- YRhF6 in R-3: DFT-r2SCAN electronic permittivity 2.56, ionic permittivity 3.16, refractive index 1.60, birefringence 0.040, reflectance below the gap 0.053, electronic polarisability 9.59 Å³ per formula unit